DFT results

We ran r2SCAN+rVV10 with HSE06 band edges on a monoclinic Ir4Si5 (001) contact on tetragonal BaHfN2 (001) (remark: this method failed a lab check: a barrier's change between two metals on one substrate) and found that its Schottky barrier height for electrons is 0.13 eV and its Schottky barrier height for holes is 2.01 eV.
When P63/mmc MoS2(0001) on I-42d AgAlSe2(103) is calculated with r2SCAN+rVV10, the ideal work of separation is 0.23 J/m^2, the shortest interfacial contact distance is 2.91 Å and the potential step due to the interface dipole is -0.12 eV.
When the LaInO3/BiScO3 heterojunction grown on BiScO3(001) is calculated with a dielectric-dependent hybrid + SOC (remark: this method failed a lab check: barrier for electrons), the conduction-band offset (second layer minus the first layer) is -0.802 eV.
When a Mo8P5/Ge (110) stack is calculated with r2SCAN meta-GGA, the interfacial energy per unit area (γ_int) is 1.17 J/m^2.